Simulation summary

DFT (r2SCAN) predicts that CuZn$_2$Ga$_8$ [P4/mmm] has a mean atoms-in-molecules (AIM) charge on Cu of -0.33 e, a mean atoms-in-molecules (AIM) charge on Zn of 0.11 e and a mean atoms-in-molecules (AIM) charge on Ga of 0.01 e.
r²SCAN+rVV10 predicts that BaPdAgSb$_2$ [P4/nmm] has a mean atoms-in-molecules (AIM) charge on Ba of 1.30 e, a mean atoms-in-molecules (AIM) charge on Pd of -0.53 e, a mean atoms-in-molecules (AIM) charge on Ag of -0.31 e and a mean atoms-in-molecules (AIM) charge on Sb of -0.23 e.